Simulation summary

MS0 predicts that ordered BaSe$_{0.5}$Te$_{0.5}$ (R3m, No. 160) has a relative energy E$_{rel}$ (reference: R$\bar{3}$m structure) of 86.90 meV atom⁻¹.